Simulation summary

With PBE+D3, we obtain for cesium silver lead bromide (CsAgPb$_{2}$Br$_{6}$) (#123) a calculated min. direct gap of 1.327 eV. Calculations on gold sodium telluride (AuNaTe$_{4}$) (#13) with DFT-PBE yield a reciprocal of the direction-averaged inverse hole effective mass of 0.582 m0.